First-principles data

Calculations on Cs4ReO5 (space group No. 79) with r2SCAN+rVV10 yield an ab-plane effective electron mass of 4.0 mₑ and an electron effective mass along c of 22 mₑ.
With HSE06, we obtain for Mg2TaN3 (space group No. 15) a calculated E_gap of 2.66 eV.
With r2SCAN+rVV10, we obtain for FrSnSbTe3 (space group No. 11) a V/N of 40.6 A^3/atom.
Calculations on K2TaCl6 (space group Fm-3m) with r2SCAN+rVV10 yield a magnitude of the spin contribution to the tantalum magnetic moment in the presence of SOC of 0.53 μ_B and a total spin magnetic moment with spin-orbit coupling of 0.97 μB per formula unit.
With r²SCAN, we obtain for Sr3Pt2Ga4 (space group No. 12) a Fermi-level density of states of 0.60 per eV per atom.
Calculations on Pr3Tl5 (space group No. 63) with r²SCAN yield a shear modulus of 24.0 GPa, a Young modulus of 63.1 GPa, a Poisson's ratio (μ) of 0.31, a crystal density of 10.3 g/cm^3, a modulus of hydrostatic compression of 56.5 GPa and an AU of 0.09.
Calculations on Sr3Sc2TeO9 (space group No. 164) with r²SCAN yield a crystal density of 5.24 g/cm^3.
With r2SCAN+rVV10, we obtain for C30H16CuN6O2 (space group No. 2) an occupation n_3d per Cu atom of 9.3, a VBM-referenced center of mass of the occupied Cu 3d partial DOS of -2.81 eV, an occupation n_2p per C atom of 2.6, a VBM-referenced center of mass of the occupied C 2p partial DOS of -5.64 eV, an occupation n_2p per O atom of 4.7 and a VBM-referenced center of mass of the occupied O 2p partial DOS of -4.17 eV.
Calculations on Mn3Rh13 (space group Amm2) with r²SCAN yield a stiffness matrix element C44 of 159 GPa, a stiffness matrix element C55 of 164 GPa and a stiffness matrix element C66 of 161 GPa.
With r2SCAN+rVV10, we obtain for Rb2PdI4 (space group P4/mmm) a hull distance of 20 meV/atom, a cohesive energy (E_coh) of 2.78 eV/atom, a crystal density of 4.24 g/cm^3 and a DFT+SOC formation energy of -1.060 eV/atom.
Calculations on Ag2Sc2US6 (space group No. 12) with r²SCAN yield a hole effective mass along the b axis of 31 mₑ, a hole eff. mass (5° from [101]) of 37 mₑ and a hole eff. mass (7° from [10−1]) of 48 mₑ.
Calculations on beta-Co2SiO4 with r2SCAN+U yield a bulk elastic modulus of 191 GPa. In the lab, Co2SiO4 (γ, spinel, Fd-3m) shows a bulk modulus of 203 GPa (isothermal, K' fitted simultaneously, hydrostatic compression X-ray diffraction).